Calculated properties

tetragonal ordered ScGa0.5Al2.5 in P4/mmm, No. 123, temperature: 77
functional: self-consistent phonons (a learned potential corrected by r2SCAN, on DFT's structure as the potential relaxed it when warm)
SCPH lowest static phonon frequency of the superlattice at 77 K with an interatomic potential corrected to the r2SCAN level: 81 cm^-1
static frequency of the softest cell-doubling mode at 77 K (SCPH, r2SCAN-corrected potential): 81 cm^-1
static-limit frequency of the softest q = 0 optical phonon at 77 K from SCPH with a machine-learned force field corrected to r²SCAN: 135 cm^-1
anharmonicity measure σ including zero-point motion at 77 K from SCPH with an r2SCAN-corrected potential: 0.10
SCPH volume V at T = 77 K with an interatomic potential corrected to the r2SCAN level: 17.07 Å³ per atom
vibrational free energy at 77 K from SCPH with an r2SCAN-corrected potential: 42.8 meV per atom